Task: estimate the GFN1-xTB (tight binding) result for Sn3Ge2Si in Cm (-3.6% uniaxial strain along [100]).
Answer: volume 27 Å³/atom

Q: What does PET-OMat-S (machine-learned potential) give for tetragonal TaSbSe$_{5}$ in No. 107?
A: The volume is 47 Å³/atom.

Q: What does optB88-vdW give for hexagonal manganese arsenide in No. 194 (same cell size and shape as MnSb)?
A: The computed band gap is 0.0 eV.

Task: estimate the PBEsol result for monoclinic Ba$_{3}$Pb$_{3}$V$_{4}$S$_{16}$ in No. 12.
Answer: mean electron effective mass 0.95 m_e